Within r2SCAN, Be substituting for Mg in Mg2Cd3STe4 (space group Cm) (1 in 6) is found to have a substitution energy E$_{sub}$ of 1.40 eV.